DFT results

the Zr2GaBi(010) surface [Amm2, no. 38] (5.9 Å slab) was studied in DFT (PBE), where its DOS near E_F (about ±0.2 eV) equals 1.081 states/eV per atom.

Within rVV10, epsilon-dititanium nitride [P4_2/mnm, no. 136] is found to have a DOS near E_F (about ±0.2 eV) of 0.498 states/eV per atom.

Within r2SCAN meta-GGA, the WGeSi(001) surface [Cmcm, no. 63] (7.0 Å slab) is found to have a DOS near E_F (about ±0.2 eV) of 0.547 states/eV per atom.

Within rev-vdW-DF2, PbO-type iron telluride is found to have a DOS near E_F (about ±0.2 eV) of 0.723 states/eV per atom, a Fermi velocity averaged over the Fermi surface of 2.890 10⁵ m/s, a spin polarization P close to the Fermi level of 15.50 % and a maximum site-projected spin moment of 1.981 Bohr magnetons. As measured, FeTe (P4/nmm) has an ordered moment of 2.3 μB (for Fe, approximate).